{"compound": "SrAgAl₂Si (strontium silver aluminum silicide)", "space_group": "Imm2, No. 44", "system": "(010)-oriented surface, t_film = 6.6 Å", "method": "HSE12s", "remark": "doubtful: it includes the strain energy of another functional's geometry", "E_surf [J/m²]": 0.93}
{"compound": "VPt", "space_group": "P4/mmm", "system": "(101) surface, 15.4 Å film", "method": "r2SCAN", "E_surf [J/m²]": 2.40}
{"compound": "LaPdGaAl₂ intermetallic", "space_group": "Imm2, No. 44", "system": "(100)-oriented surface, t_film = 8.6 Å", "method": "r2SCAN+SOC", "E_surf [J/m²]": 1.26}
{"compound": "Au3Ag2CuIn2", "space_group": "Cm", "system": "(010) surface, 6.0 Å film", "method": "HSE06", "remark": "doubtful: it includes the strain energy of another functional's geometry", "E_surf [J/m²]": 0.60}